Computed values

* Sc2V3Si4 (space group P2_1/c), (110) slab: r2SCAN E_surf 2.16 J m-2
* Ti6N5 (space group C2/m): r2SCAN volume per atom 10.3 Å³/atom